Simulation summary

[r2SCAN+rVV10] clean RuAl(110), surface Al atom (bonded to 6 Ru and 2 Al, and to F of the adsorbate; 0.1 Å above the adsorbate-free surface's top heavy atom; one of 2 alike) beside intact adsorbed MoF6, coverage 1.00 per nm² (remark: partly dissociated, with a bond stretched by over 18%; at best metastable, as a reacted form is lower): smallest bond length d(Al–Ru) = 2.50 Å, longest Al-Ru bond distance = 2.73 Å, smallest bond length d(Al–Al) = 2.91 Å, longest Al–Al bond length = 3.01 Å, d(Al–F_ads) = 1.85 Å